According to DFT-r2SCAN, YHfTiIr2 [I-4m2, #119] has an electrons per atom (filled shells, Ir 5d) of 8.0 and a band centre from the Fermi level (filled shells, Ir 5d) of -3.25 eV.
At the DFT-r2SCAN level, Zr3PdZn2 [P4mm, #99] shows a nearest neighbours (Pd–Zn) of 2.72 Å, a nearest neighbours (Zr–Pd) of 2.84 Å and a nearest neighbours (Zr–Zn) of 2.88 Å.
At the r2SCAN+rVV10 level, Ag2MnSiSe4 [Pmn21] shows an electron mass (along c) of 0.23 m_e, an electron mass (along a) of 0.24 m_e and an electron mass (along b) of 0.29 m_e.
At the r2SCAN+rVV10 level, MgHg3Se4 [I-42m, #121] shows an electron density of states mass of 0.043 m_e, an effective density of conduction states at 300 K of 2.2e+17 per cm³, a distance to the next conduction band of 2.67 eV, a hole mass of 0.78 m_e, a hole density of states mass of 1.8 m_e and an effective density of valence states at 300 K of 5.8e+19 per cm³.
According to DFT-r2SCAN, Ac2Be2SiO7 [P-421m, #113] has a field gradient Vzz (Be) of -0.58 ×10²¹ V/m², a field gradient's asymmetry (Be) of 0.48, a quadrupole coupling size (Be) of 0.738 MHz, a highest NQR line (Be) of 0.383 MHz, a field gradient Vzz (Ac) of -37.1 ×10²¹ V/m² and a field gradient's asymmetry (Ac) of 0.41.
At the r2SCAN+rVV10 level, TlMgSbTe3 [P21/m, #11] shows an electrons per atom (filled shells, Te 5s) of 1.8, a band centre from the valence band top (filled shells, Te 5s) of -10.64 eV, an electrons per atom (filled shells, Te 5p) of 4.6 and a band centre from the valence band top (filled shells, Te 5p) of -2.04 eV.
At the DFT-r2SCAN level, K4Tl3AuO8 [C2/m, #12] shows a mean Bader charge (K) of 0.83 e, a mean Bader charge (Tl) of 1.48 e, a mean Bader charge (Au) of 1.12 e and a mean Bader charge (O) of -1.11 e.
According to r2SCAN+U, Li3V2O4F2 [P21/m, #11] has an electrons per atom (filled shells, V 3d) of 3.0, a band centre from the valence band top (filled shells, V 3d) of -3.53 eV, an electrons per atom (filled shells, O 2p) of 5.0, a band centre from the valence band top (filled shells, O 2p) of -4.56 eV, an electrons per atom (filled shells, F 2p) of 5.8 and a band centre from the valence band top (filled shells, F 2p) of -5.45 eV.